Computed values

crystal  symmetry  method  result  experimental value
Y<sub>2</sub>GeI<sub>2</sub>  R-3m, rhombohedral  rev-vdW-DF2  D<sub>calc</sub> 5.22 g/cm^3; signed distance to the hull of all other phases (positive above) -47 meV per atom  -
Hf<sub>2</sub>NiIr<sub>5</sub>  P4/mmm, tetragonal  DFT (r2SCAN)  D<sub>calc</sub> 19.14 g/cm^3; signed distance to the hull of all other phases (positive above) 0 meV per atom; atomization energy per atom 7.41 eV/atom; total DOS at the Fermi energy 0.60 per eV per atom  -
MnBrCl<sub>2</sub>  Immm, orthorhombic  r²SCAN+U  D<sub>calc</sub> 3.29 g/cm^3; signed distance to the hull of all other phases (positive above) 163 meV per atom; total DOS at the Fermi energy 0.47 per eV per atom  -
NaBH4  F-43m  DFT (r2SCAN)  D<sub>calc</sub> 1.03 g/cm^3; signed distance to the hull of all other phases (positive above) 27 meV per atom; atomization energy per atom 3.12 eV/atom  NaBH4 (face-centred cubic, Fm-3m): density = 1.074 g/cm³
periclase (MgO)  -  DFT (r2SCAN)  D<sub>calc</sub> 3.60 g/cm^3; signed distance to the hull of all other phases (positive above) -1570 meV per atom; atomization energy per atom 5.25 eV/atom  density = 3.58 g/cm³ (periclase, 298 K), cohesive energy = 998.5 kJ/mol (standard enthalpy of atomisation)
H<sub>6</sub>Si<sub>5</sub>O<sub>7</sub>  C2, monoclinic  DFT-PBE  D<sub>calc</sub> 1.33 g/cm^3; signed distance to the hull of all other phases (positive above) 26 meV per atom; atomization energy per atom 4.84 eV/atom  -
Hf<sub>2</sub>MnFe<sub>3</sub>  P6<sub>3</sub>/mmc, hexagonal  DFT (r2SCAN)  D<sub>calc</sub> 10.94 g/cm^3; signed distance to the hull of all other phases (positive above) 34 meV per atom; atomization energy per atom 5.20 eV/atom; total DOS at the Fermi energy 0.39 per eV per atom  -
Ta<sub>2</sub>MoReSe<sub>2</sub>  P4mm, tetragonal  DFT-PBE  D<sub>calc</sub> 11.62 g/cm^3; signed distance to the hull of all other phases (positive above) 287 meV per atom; atomization energy per atom 6.21 eV/atom; total DOS at the Fermi energy 0.85 per eV per atom  -